Calculated properties

With r2SCAN (VASP), we obtain for Sc replacing B at the coherent twin interface with (111) twin plane in boron arsenide [#216] (a rotation twin, charge 0, relative to its site in the bulk) (remark: not checked against measurements; a lower structure may be missing) a relative energy of the site in a hexagonally stacked layer 1.1 Å from the fault centre towards the anion-terminated face of 0.062 eV, a site energy ΔE in a cubic stacking environment, 1.7 Å from the centre of the planar defect towards the cation-terminated face of -0.146 eV, an E_site (cubic stacking, 3.8 Å from the fault midplane toward the anion face) of 0.093 eV, a site energy ΔE in a cubic stacking environment, 4.5 Å from the centre of the planar defect towards the cation-terminated face of 0.022 eV and an E_site (cubic stacking, 6.6 Å from the fault midplane toward the anion face) of 0.004 eV.
Calculations on S_Si at the ISF on the (111) plane in silicon carbide [#216] (charge 0, relative to its site in the bulk) with PBEsol on rescaled r2SCAN geometries (VASP) (remark: not checked against measurements; a lower structure may be missing) yield a site energy at 0.3 Å from the fault center toward the cation face (hexagonal stacking) of 0.103 eV, a relative energy of the site in a hexagonally stacked layer 2.2 Å from the fault centre towards the anion-terminated face of 0.185 eV and an E_site (cubic stacking, 4.7 Å from the fault midplane toward the anion face) of 0.062 eV.
With r2SCAN+rVV10 on rescaled PBEsol geometries, we obtain for a foreign Co atom on the (111) crystal face of iridium [#225] (unreconstructed, with the B step (close-packed, with a triangular microfacet), on the vicinal (332) surface with terraces 12.5 Å wide, one Co per 8.1 Å of step, relative to Co in place of a top-layer Ir atom in the terrace's middle) (remark: not checked against measurements; a single point with large forces left, so relaxing it would change the energy) a relative energy of the solute on a step-edge Ir lattice site of -0.43 eV, a site energy for substitution of a top-layer Ir atom at the foot of the step of 0.20 eV, a site energy as a step-attached adatom (extra Ir atom referenced to the bulk) of -0.08 eV and a site energy as a terrace adatom (extra Ir atom referenced to the bulk) of 0.72 eV.
With PBEsol, we obtain for a foreign Pd atom on the (111) crystal face of copper [#225] (unreconstructed, with the A step (close-packed, with a square microfacet), on the vicinal (557) surface with terraces 12.4 Å wide, one Pd per 7.6 Å of step, relative to Pd in place of a top-layer Cu atom in the terrace's middle) (remark: not checked against measurements) a relative energy of the solute on a step-edge Cu lattice site of 0.08 eV, a site energy for substitution of a top-layer Cu atom at the foot of the step of -0.05 eV, a site energy as a step-attached adatom (extra Cu atom referenced to the bulk) of 0.49 eV and a site energy as a terrace adatom (extra Cu atom referenced to the bulk) of 1.39 eV.
Calculations on Cl solute atom at an Se lattice site near the I2 SF on (0001) of cadmium selenide [#186] (charge +1, relative to its site in the bulk on the polar fault's lower-energy side) with PBEsol on rescaled r2SCAN geometries (VASP) (remark: not checked against measurements; uncertain by about 0.01 eV from the potential step across the fault) yield an E_site (cubic stacking, 0.4 Å from the fault midplane toward the anion face) of 0.032 eV, a site energy ΔE in a cubic stacking environment, 3.1 Å from the centre of the planar defect towards the cation-terminated face of 0.054 eV and a relative energy of the site in a hexagonally stacked layer 4.0 Å from the fault centre towards the anion-terminated face of 0.003 eV.